DFT results

[r²SCAN] Ti2SnC MAX phase (remark: not checked against measurements): ballistic conductance per area (across the (0001) plane) = 0.322 ×10¹⁵ S/m², ballistic conductance per area (across the (10-10) plane) = 0.639 ×10¹⁵ S/m², ballistic conductance per area (across the (11-20) plane) = 0.640 ×10¹⁵ S/m², ballistic conductance per area (across the (10-11) plane) = 0.642 ×10¹⁵ S/m², ballistic conductance per area (mean over all planes) = 0.572 ×10¹⁵ S/m²
[LAK] tetragonal H2 Hf2 Pd1 [#139], r2SCAN structure: ballistic conductance per area (across the (001) plane) = 0.829 ×10¹⁵ S/m², ballistic conductance per area (across the (100) plane) = 0.851 ×10¹⁵ S/m², ballistic conductance per area (across the (110) plane) = 0.840 ×10¹⁵ S/m², ballistic conductance per area (across the (101) plane) = 0.864 ×10¹⁵ S/m², ballistic conductance per area (across the (111) plane) = 0.853 ×10¹⁵ S/m²
[HSE] LaIn3 [Pm-3m], r2SCAN structure: ballistic conductance per area (across the (001) plane) = 0.599 ×10¹⁵ S/m², ballistic conductance per area (across the (110) plane) = 0.602 ×10¹⁵ S/m², ballistic conductance per area (across the (111) plane) = 0.588 ×10¹⁵ S/m²
[LAK] MnP-type PdSi [Pnma] (remark: not checked against measurements): ballistic conductance per area (across the (001) plane) = 0.462 ×10¹⁵ S/m², ballistic conductance per area (across the (100) plane) = 0.619 ×10¹⁵ S/m², ballistic conductance per area (across the (010) plane) = 0.498 ×10¹⁵ S/m², ballistic conductance per area (across the (110) plane) = 0.544 ×10¹⁵ S/m², ballistic conductance per area (across the (101) plane) = 0.587 ×10¹⁵ S/m², ballistic conductance per area (across the (011) plane) = 0.504 ×10¹⁵ S/m²
[GGA-PBEsol] α-WSi2, r2SCAN structure: ballistic conductance per area (across the (001) plane) = 0.150 ×10¹⁵ S/m², ballistic conductance per area (across the (100) plane) = 0.135 ×10¹⁵ S/m², ballistic conductance per area (across the (110) plane) = 0.138 ×10¹⁵ S/m², ballistic conductance per area (across the (101) plane) = 0.156 ×10¹⁵ S/m², ballistic conductance per area (across the (111) plane) = 0.148 ×10¹⁵ S/m²
[LAK] orthorhombic B1 Cl6 Sc4 [#55], r2SCAN structure, axes c < a < b: ballistic conductance per area (across the (111) plane) = 0.228 ×10¹⁵ S/m²
[GGA-PBEsol] ScRh3 [Pm-3m], r2SCAN structure: ballistic conductance per area (across the (001) plane) = 1.06 ×10¹⁵ S/m², ballistic conductance per area (across the (110) plane) = 1.02 ×10¹⁵ S/m², ballistic conductance per area (across the (111) plane) = 1.02 ×10¹⁵ S/m²
[GGA-PBEsol] Nb3In [Pm-3n], r2SCAN structure (remark: the lattice has imaginary phonons at 295 K in one or more functionals): ballistic conductance per area (across the (001) plane) = 0.850 ×10¹⁵ S/m², ballistic conductance per area (across the (110) plane) = 0.896 ×10¹⁵ S/m², ballistic conductance per area (across the (111) plane) = 0.915 ×10¹⁵ S/m²
[r²SCAN] orthorhombic B4 V1 Y1 [#55], r2SCAN structure, axes c < a < b: ballistic conductance per area (across the (111) plane) = 0.192 ×10¹⁵ S/m²
[LAK] LiRhGa2 [Fm-3m] (remark: not checked against measurements): ballistic conductance per area (across the (001) plane) = 0.916 ×10¹⁵ S/m², ballistic conductance per area (across the (110) plane) = 0.886 ×10¹⁵ S/m², ballistic conductance per area (across the (111) plane) = 0.919 ×10¹⁵ S/m², ballistic conductance per area (mean over all planes) = 0.908 ×10¹⁵ S/m²
[GGA-PBEsol] tetragonal Ca1 Ge2 Rh2 [#139], r2SCAN structure: ballistic conductance per area (across the (001) plane) = 0.492 ×10¹⁵ S/m², ballistic conductance per area (across the (100) plane) = 0.376 ×10¹⁵ S/m², ballistic conductance per area (across the (110) plane) = 0.376 ×10¹⁵ S/m², ballistic conductance per area (across the (101) plane) = 0.399 ×10¹⁵ S/m², ballistic conductance per area (across the (111) plane) = 0.384 ×10¹⁵ S/m²
[r2SCAN with spin–orbit coupling] rock-salt HfN [Fm-3m] (remark: not checked against measurements): ballistic conductance per area (across the (001) plane) = 1.03 ×10¹⁵ S/m², ballistic conductance per area (across the (110) plane) = 1.13 ×10¹⁵ S/m², ballistic conductance per area (across the (111) plane) = 1.16 ×10¹⁵ S/m², ballistic conductance per area (mean over all planes) = 1.11 ×10¹⁵ S/m²
[GGA-PBEsol] L21 Ni2NbSn, r2SCAN structure (remark: the lattice has imaginary phonons at 295 K in one or more functionals): ballistic conductance per area (across the (001) plane) = 0.658 ×10¹⁵ S/m², ballistic conductance per area (across the (110) plane) = 0.673 ×10¹⁵ S/m², ballistic conductance per area (across the (111) plane) = 0.700 ×10¹⁵ S/m²
[GGA-PBEsol] α-Ga, r2SCAN structure, axes a < c < b: ballistic conductance per area (across the (001) plane) = 0.366 ×10¹⁵ S/m², ballistic conductance per area (across the (100) plane) = 0.642 ×10¹⁵ S/m², ballistic conductance per area (across the (010) plane) = 0.231 ×10¹⁵ S/m², ballistic conductance per area (across the (110) plane) = 0.579 ×10¹⁵ S/m², ballistic conductance per area (across the (101) plane) = 0.535 ×10¹⁵ S/m², ballistic conductance per area (across the (011) plane) = 0.338 ×10¹⁵ S/m²
[HSE] orthorhombic In2 Ir1 Sr1 [#63], r2SCAN structure, axes a < c < b: ballistic conductance per area (across the (111) plane) = 0.489 ×10¹⁵ S/m²
[HSE] orthorhombic Al2 Ca3 Ge2 [#71], r2SCAN structure, axes a < b < c: ballistic conductance per area (across the (001) plane) = 0.0628 ×10¹⁵ S/m², ballistic conductance per area (across the (100) plane) = 0.259 ×10¹⁵ S/m², ballistic conductance per area (across the (010) plane) = 0.221 ×10¹⁵ S/m², ballistic conductance per area (across the (110) plane) = 0.252 ×10¹⁵ S/m², ballistic conductance per area (across the (101) plane) = 0.253 ×10¹⁵ S/m², ballistic conductance per area (across the (011) plane) = 0.217 ×10¹⁵ S/m²